DFT results

* Mg2PbGeAs4 (space group I-4): WC second-order elastic constant C33 64.76 GPa, second-order elastic constant C44 29.45 GPa, ν_H 0.318, polycrystalline P-wave velocity 4.047 km/s, v_t (polycrystal) 2.090 km/s, Debye temperature derived from elastic moduli 231.4 K